Calculated properties

| Formula | Symmetry | System | Method | Remark | Result |
|---|---|---|---|---|---|
| η-Ti3N2 | R-3m | at 10 GPa | HSE06 | - | computed electronic band gap 0.00 eV |
| strontium calcium sulfide (SrCa2S3) | P-3m1, trigonal | - | PBEsol | - | elastic modulus C13 38.04 GPa; elastic modulus C33 100.2 GPa; elastic modulus C44 47.25 GPa; Hill-averaged Poisson ratio 0.228; polycrystalline longitudinal sound velocity 5.992 km s⁻¹; transverse acoustic velocity vT in polycrystalline form 3.555 km s⁻¹ |
| TiGa2Al intermetallic | I-4m2, tetragonal | - | SCAN+rVV10 | - | V/N 15.3 Å³/atom |
| Cd4MgS2Se3 | Imm2, orthorhombic | +3% (001) biaxial strain, out-of-plane dimension fixed | r²SCAN0 | doubtful: the k-mesh, or the interpolation on it, may be too coarse | computed Eg^dir 2.712 eV |
| La6AsP3Se2 | C2, monoclinic | +0.8% (100) biaxial strain | rev-vdW-DF2 | - | density of states within about 0.4 eV of the Fermi energy 0.364 states/eV per atom |
| Nb2ZrSi2C5 | P3m1, trigonal | - | HSE06 | - | density of states within about 0.2 eV of the Fermi energy 0.275 states/eV per atom |
| MnCuZn6 | P4/mmm | - | r²SCAN | - | V/N 13.5 Å³/atom |
| HfZrZnIn intermetallic | P4mm, tetragonal | - | HSE03 | - | lowest optical-branch frequency at the BZ center (negative for an imaginary mode) 90.06 1/cm |